Calculated properties

According to transition-state theory on rev-vdW-DF2//r2SCAN+rVV10 (no better than guessing on published processes), the initial uptake of MoO2Cl2 after the inhibitor dichlorodimethylsilane (100 Pa; a full layer wherever it stays) on pristine W(110) compared with an amorphous Si3N4 surface carrying 4.3 NH2 and 4.3 NH groups per nm² (precursor at 10 Pa) (remark: this method missed its lab check on sticking probabilities; first steps on ideal surfaces, not a film's selectivity; one patch of a glass that a learned potential made; the slab has a lower form; this approach missed its lab check on selectivity; uptake on W(110) may be too high) has a log10 of the uptake rate on W(110) over that on Si3N4 (250 °C) of 12.2, a log10 of the uptake rate on W(110) over that on Si3N4 (400 °C) of 10.8 and a log10 of the uptake rate on W(110) over that on Si3N4 (550 °C) of 9.8.